Simulation summary

crystal  method  closest Ag separation at the diffusion saddle point (lowest-barrier hop) [Å]  elevation above the unadsorbed surface's outermost atom at the activated state of the easiest hop [Å]  net atomic charge from Bader analysis at the saddle of the easiest hop [e]  adatom spin moment magnitude (Hirshfeld) at the lowest-barrier hopping saddle point [Bohr magnetons]
Ag/Ag(111), single adatom  r2SCAN+rVV10  2.65  2.08  0.02  0.00